| compound | space group | system | method | atomic volume [Å^3/atom] |
|---|---|---|---|---|
| Nb4CuIn intermetallic | I422, tetragonal | - | SevenNet-0 (machine-learned potential) | 17.7 |
| CdHgSeTe | Pm | +1.6% uniaxial strain along [001] | r2SCAN meta-GGA | 32.3 |